| compound | symmetry | method | remark | formation energy [eV/atom] |
|---|---|---|---|---|
| FeGe2 | I4/mcm | DFT-LDA | - | -0.19 |
| tetragonal PtRh3Y4 | P4/mmm | OFR2 | doubtful: it includes the strain energy of another functional's geometry | -0.91 |